{"formula": "trigonal GaPbIO6", "sg": "P312", "xc": "BLYP", "remark": "doubtful: it includes the strain energy of another functional's geometry", "formation energy per atom [eV/atom]": -0.62}